When HgF in I4/mmm (at 1 GPa) is calculated with r²SCAN+D3(BJ), the calculated direct band gap is 2.705 eV.
We ran optB88-vdW on TiSi2-type titanium digermanide and found that its electronic DOS in a window of about ±0.2 eV centered on the Fermi energy is 0.375 states/eV per atom.
We ran r2SCAN meta-GGA on Br3Zn in C2 and found that its volume is 32.6 Å^3/atom.
When NbPb6V2 in C222 is calculated with DFT-LDA, the electronic DOS in a window of about ±0.2 eV centered on the Fermi energy is 0.852 states/eV per atom, the spin polarization around the Fermi energy is 12.18 % and the maximum site-projected spin moment is 2.289 Bohr magnetons.
We ran DFT (PBEsol) on Ge3N4O2Si in P1 and found that its CBM effective mass is 0.37 m_0.
We ran DFT (PBEsol) on Co2FeNiPt4 in P2/m (+1% biaxial strain in the (100) plane, other dimensions held) and found that its net magnetization is 1.10 μ_B/atom.
When Ag2CdHfSSe3 in Amm2 is calculated with HSE06 hybrid DFT, the calculated bandgap energy is 1.81 eV.
When β-silicon nitride is calculated with DFT (PBEsol), the mh* (harmonic average over directions) is 1.004 m_0.
We ran r2SCAN meta-GGA on Pb3CdSnTe5 in R3m (+1.6% biaxial strain in the (0001) plane) and found that its volume is 33.4 Å^3/atom.
We ran HSE06 hybrid DFT on C2Lu2N4O in C2/c (-1.5% biaxial strain in the (001) plane, other dimensions held) and found that its calculated bandgap energy is 4.91 eV.
We ran r2SCAN meta-GGA on Mn3Fe7Ni2Pd2 in P4mm (remark: doubtful: the result may owe much to the strain of another method's geometry) and found that its maximum site-projected spin moment is 3.172 Bohr magnetons.
We ran PET-OMat-S+D3(BJ) (machine-learned potential) on Br4Cl2Cs2S in I4/mmm and found that its G_Hill is 7.00 GPa, its Young's modulus (Voigt–Reuss–Hill average) is 17.71 GPa, its elastic constant C11 is 23.61 GPa, its elastic constant C12 is 5.04 GPa, its elastic constant C13 is 8.48 GPa and its elastic constant C33 is 21.61 GPa.